Q: What does r2SCAN+U give for BaCr2NiO8 in R-3, no. 148?
A: The single-crystal elastic constant C11 is 119 GPa, the single-crystal elastic constant C12 is 30.5 GPa, the single-crystal elastic constant C13 is 38.1 GPa, the single-crystal elastic constant C33 is 66.2 GPa, the single-crystal elastic constant C44 is 41.6 GPa and the single-crystal elastic constant C14 is 15.2 GPa.

Q: What does r²SCAN give for CoGe3Sr in I4mm, no. 107?
A: The Co quadrupolar coupling magnitude is 6.26 MHz and the highest pure quadrupole resonance frequency of cobalt is 1.34 MHz.

Q: What does r2SCAN+rVV10 give for Bi2Br9Cs2Rb in P321, no. 150?
A: The m_e* (∥ ab) is 0.39 m0 and the c-axis electron effective mass is 0.83 m0.

Task: estimate the r²SCAN result for CMg2SSc6 in Fm-3m, no. 225.
Answer: volume-normalised absorption cross-section of a small spherical particle in water over 400–700 nm 19 μm²/μm³ and volume-normalised absorption cross-section of a small spherical particle in water over 700–1350 nm 5.6 μm²/μm³

Q: What does r2SCAN+rVV10 give for Au2GaSr6 in Fmmm, no. 69?
A: The wavelength of the reflectance dip is 690 nm and the reflectivity at the dip is 61 %.

Task: estimate the r²SCAN result for B3Mg2Rh5 in P4/mbm, no. 127.
Answer: incompressibility 227 GPa

Task: estimate the r²SCAN result for L21 Au2InLa.
Answer: average QTAIM atomic volume of La 20.3 Å3, average QTAIM atomic volume of Au 25.8 Å3 and average QTAIM atomic volume of In 21.4 Å3

Task: estimate the r²SCAN result for EuCuGa2 in Cmcm.
Answer: density of electronic states at ε_F 0.47 per eV per atom

Task: estimate the r²SCAN result for AsC2SV4 in P-6m2, no. 187.
Answer: calculated VBM–CBM gap 0.00 eV

Q: What does r²SCAN give for TiTa2Rh5 in Pbam?
A: The CIE 1976 lightness is 78, the a* (CIELAB colour) is 3, the CIE b* is -2 and the colour coordinate C* (CIELAB) is 4.

Q: What does r²SCAN give for Ca2CuNi in P2_1/m, no. 11?
A: The calculated VBM–CBM gap is 0.00 eV.

Q: What does r²SCAN give for HNa2P in Cmcm, no. 63?
A: The occupation n_3p per P atom is 4.5, the normalized first moment of the occupied P 3p projected density of states about the VBM is -1.42 eV, the occupation n_1s per H atom is 1.0 and the normalized first moment of the occupied H 1s projected density of states about the VBM is -7.07 eV.